Calculated properties

crystal & case & functional & remark & energy of the heaped or upright form less the flat-lying form [eV] \\
\hline
6-atom Sn cluster on CH3-covered Si(111) with full coverage of one CH3 on each top-layer Si atom & unreacted with the surface & r2SCAN+rVV10 & this method missed its lab check & -1.44 \\